When CuGaSe2(110) on top of Si(110) is calculated with hybrid DFT (HSE06), the valence-band offset (film minus the substrate) is -0.38 eV.

When Lu2Sn2O7(110) on top of PbSe(110) is calculated with r2SCAN+rVV10 with HSE06 band edges, the valence-band offset (film minus the substrate) is -2.69 eV.

When NbFeSb(100) on top of NiO(100) is calculated with r2SCAN+rVV10 with HSE06 band edges, the valence-band offset (film minus the substrate) is 1.24 eV and the conduction-band offset (film minus the substrate) is -2.13 eV.

We ran r2SCAN+rVV10 with HSE06 band edges on P-1 HfZrO4(001) [baddeleyite (001)] on Pnma Sr2Si(001) and found that its valence-band offset (film minus the substrate) is -4.14 eV and its conduction-band offset (film minus the substrate) is 0.43 eV.